Computed values

Formula, Space group, System, Functional, Remark, Result
cubic double perovskite Sr2CrReO6, -, "+2.4% biaxial strain parallel to (110), zero out-of-plane strain", GGA-PBEsol, doubtful, mean nearest-neighbor separation 2.107 Å; shortest center-to-vertex distance in the Cr coordination polyhedron 1.939 Å; longest Cr–X distance (X = first-shell neighbor) 1.969 Å
Ba3ZrTi2O9, "Pmm2, No. 25", "[100], [010] shear strain component = +3.38%", r2SCAN meta-GGA, doubtful: the cell may not be fully relaxed, mean nearest-neighbor separation 2.119 Å; shortest center-to-vertex distance in the O coordination polyhedron 1.830 Å; longest O–X distance (X = first-shell neighbor) 2.140 Å
AlVO2Se2, "P-6m2, No. 187", lattice parameters set to GaVO2Se2 values, PBE+D3(BJ), -, mean nearest-neighbor separation 2.377 Å; average distance from the Al site to its 12 nearest neighbors 2.930 Å
ordered Cd0.5Zn0.5SnO3, "R3, No. 146", "+1.5% biaxial strain parallel to (10-10), zero out-of-plane strain", DFT-LDA, -, mean nearest-neighbor separation 2.061 Å; shortest center-to-vertex distance in the O coordination polyhedron 2.038 Å; longest O–X distance (X = first-shell neighbor) 2.318 Å
ordered TaWGe1.5Si2.5, "Pm, No. 6", "+3.6% uniaxial deformation along [001], cell otherwise fixed", r2SCAN meta-GGA, -, mean nearest-neighbor separation 2.671 Å; shortest center-to-vertex distance in the Ge coordination polyhedron 2.683 Å; longest Ge–X distance (X = first-shell neighbor) 2.856 Å
wurtzite AlSb, "P6_3mc, No. 186", "-2.25% biaxial strain parallel to (10-10), zero out-of-plane strain", GGA-PBEsol, -, mean nearest-neighbor separation 2.627 Å; shortest center-to-vertex distance in the Sb coordination polyhedron 2.627 Å; longest Sb–X distance (X = first-shell neighbor) 2.637 Å
Li2CaSiO4, "P3_121, No. 152", "+2.4% uniaxial deformation along [0001], cell otherwise fixed", GGA-PBEsol, -, mean nearest-neighbor separation 1.809 Å; shortest center-to-vertex distance in the Li coordination polyhedron 1.901 Å; longest Li–X distance (X = first-shell neighbor) 1.971 Å
FeCoPd, "P3m1, No. 156", "+2% uniaxial deformation along [0001], cell otherwise fixed", GGA-PBEsol, -, mean nearest-neighbor separation 2.512 Å; shortest center-to-vertex distance in the Fe coordination polyhedron 2.452 Å; longest Fe–X distance (X = first-shell neighbor) 2.655 Å
WMo5N6, C2/m, "+3% uniaxial strain along [001], other dimensions held", GGA-PBEsol, -, mean nearest-neighbor separation 2.182 Å; shortest center-to-vertex distance in the W coordination polyhedron 2.176 Å; longest W–X distance (X = first-shell neighbor) 2.179 Å
Ti2CuAl, P4/mmm, on the lattice of Pt2CuAl, GGA-PBE, -, mean nearest-neighbor separation 2.671 Å; average distance from the Ti site to its 12 nearest neighbors 2.724 Å
ordered ReSe0.75Te1.25, "P3m1, No. 156", lattice parameters set to W4Se3Te5 values, rev-vdW-DF2, -, mean nearest-neighbor separation 2.623 Å; average distance from the Re site to its 6 nearest neighbors 2.650 Å
La2Ti3AuSi4, P-4m2, on the lattice of La2Mn3AuSi4, DFT-LDA, -, mean nearest-neighbor separation 2.512 Å; average distance from the Ti site to its 4 nearest neighbors 2.472 Å